HSE06 run on H interstitial near the Si(111) interface with SiO2, depth of 2.0 Å in amorphous SiO2 from interface 2, 1 O neighbor(s) in charge state +1, 1 H neighbor(s) in charge state -1 (remark: one site in one model; the defect moves or rebonds away from this site; this method missed its lab check) finished: isotropic Si-29 hyperfine coupling of the atom with the most spin (charge state 0) = -283.6 MHz
r2SCAN + T-matrix and Boltzmann transport run on bixbyite In2O3 [Ia-3], point defect Sb_In, indium site of S6 point symmetry, charge q = +2, scattering from mobile carriers omitted, [defect] = 1 × 10²⁶ m⁻³ (remark: this method missed its lab check on dopants that give free carriers; the defect's scattering is probably a little low) finished: lattice thermal conductivity at 300 K (with only the defect's force-constant change) = 12.8 W/(m K)
LAK on r2SCAN geometries run on amorphous In-Ga-O with In:Ga = 2:1, O atom (bonded to 4 In; 3.03 Å from the defect) at an O vacancy holding one H (charge +1; as H on metal; the missing O was bonded to 2 In and 1 Ga; nearest metals Ga at 1.9 Å, In at 2.0 Å, In at 2.1 Å, Ga at 3.4 Å and In at 3.6 Å) (remark: such values missed their lab check; a learned potential made the glass) finished: quadrupole coupling C_Q of ¹⁷O = 2.02 MHz
RPBE//rev-vdW-DF2 run on CH4 adsorbed on Al-terminated γ-TiAl(110) (remark: the same calculation in rev-vdW-DF2 missed its lab check) finished: adsorption energy (negative if bound) = 0.04 eV
RPA@PBEsol//r2SCAN+rVV10 run on initially bare (110)-oriented rutile SnO2 after replacement of 2.3 × 10¹⁴ O atoms/cm² with 2 Cl per atom removed, reaction O(surface) + 2 HCl(g) → 2 Cl(surface) + H2O(g), surface area of 1.29 nm² per cell (remark: not checked against measurements; sensitive to the slab's thickness) finished: mean reaction energy (from zero up to this coverage) = -2.03 eV
HSE06//r2SCAN+rVV10 run on initially bare AlN(10-10), after adsorbing 19.4 F per nm², 0.93 nm² cell (remark: a rebuilt layer, which a real surface needn't reach) finished: shift of the vacuum level from the unmodified surface (against the potential deep in the slab) = 2.42 eV
HSE06 run on monoclinic ZrO2 [P21/c], point defect Te_O, O site type: 3 × Zr at mean 2.09 Å, spin polarization 0 μB at q = +2 and 1 μB at q = +1, metastable minimum used for q = +1 (remark: it has rearranged away from the named sites; one charge is never the lowest (negative U); from an extrapolated curve; such barriers missed their lab check, and real ones can be far lower) finished: classical capture barrier from the configuration-coordinate curves (electron capture at charge +2) = 0.04 eV
RPBE run on RuAl [Pm-3m], Al on Ru's site paired with one Ru vacancy (remark: the same calculation in r2SCAN missed its lab check on diffusion in compounds; uses lower magnetic states in which it wasn't relaxed) finished: migration barrier = 2.20 eV, activation energy of diffusion, formation plus migration (stoichiometric crystal at 300 °C) = 4.50 eV